Calculated properties

Al(H2PO2)3 (C2/c); HSE06; calculated band gap: 7.39 eV
Rb₃Mn₂H₉ (No. 167); HSE06; calculated band gap: 2.53 eV
TlNpNbO6 (P-31c); HSE06; calculated band gap: 2.60 eV
CrFe₂Ni₂ (No. 2); r2SCAN; calculated band gap: 0.00 eV
Cs₂TiBr₆ (No. 225); HSE06; calculated band gap: 2.71 eV; vs expt.: band gap 1.82 eV
Sc₂Se (No. 164); HSE06; calculated band gap: 0.00 eV
Tl4SnS3 (P4/ncc); HSE06; calculated band gap: 0.80 eV
Ra₂MgB₆O₁₂ (No. 148); HSE06; calculated band gap: 6.82 eV
Na₂MnHfTe₄ (No. 10); HSE06; calculated band gap: 0.69 eV
Sr₂Au₄SnSi₃ (No. 115); HSE06; calculated band gap: 0.00 eV
Tl2CdSnO6 (R3); HSE06; calculated band gap: 1.12 eV
Zr2CoIrAs2 (Pm); r2SCAN; calculated band gap: 1.20 eV
Rb₃Tl₃CoF₈ (No. 166); r2SCAN+U; calculated band gap: 3.00 eV
SrPtSn (C2/m); r2SCAN; calculated band gap: 0.00 eV
Pd(AsF₆)Br (No. 1); r2SCAN+rVV10; calculated band gap: 0.28 eV
CoO₂ (No. 12); HSE06; calculated band gap: 1.02 eV
AuOsBr₆ (No. 12); HSE06; calculated band gap: 1.27 eV
SrMn₅Cl₁₂ (No. 12); HSE06; calculated band gap: 4.73 eV
CeFeCl₆ (No. 12); HSE06; calculated band gap: 1.60 eV
Ba₂InF₈ (No. 12); HSE06; calculated band gap: 1.89 eV
MgNiIrGa (No. 216); r2SCAN; calculated band gap: 0.00 eV
La₂Co₂Sn (No. 65); HSE06; calculated band gap: 0.00 eV
Cs2RbKF4 (P2/m); HSE06; calculated band gap: 7.48 eV
AgMn₂SnCl₈ (No. 10); HSE06; calculated band gap: 0.44 eV
Ag2ScInO4 (P-3m1); GW (G0W0 from r2SCAN); calculated band gap: 2.32 eV
V₃WS₆ (No. 182); HSE06; calculated band gap: 0.62 eV
PtInTe (Pca21); r2SCAN; calculated band gap: 0.00 eV
CaSiP₂ (No. 15); HSE06; calculated band gap: 1.64 eV
LaMgSiH (No. 129); HSE06; calculated band gap: 0.00 eV
CsRbIrF₆ (No. 149); HSE06; calculated band gap: 2.18 eV
Be₅Te₃Se₂ (No. 119); HSE06; calculated band gap: 2.66 eV
KSrRhO₃ (No. 12); HSE06; calculated band gap: 0.00 eV